Computed values

HfO₂ film on the GaN(0001) substrate, Ga atom (bonded to 3 N at 1.99 to 2.00 Å; 0.0 Å from the defect's centre; 0.7 Å into the GaN from the interface at the Ga face (0001) of GaN) at a Ga dangling bond (backed by three N) (charge 0; spin moment 1 μB; 0.7 Å into the GaN from the interface at the Ga face (0001) of GaN) in a stack; PBEsol ΔSCF on HSE06 geometries (remark: atoms' shifts narrowly missed their lab check; one small model of the interface); initial-state component of the Ga 2p CLS vs. the same atom in the defect-free cell: 0.11 eV; screening part of the defect-induced Ga 2p core-level shift (same atom, with vs. without the defect): -0.12 eV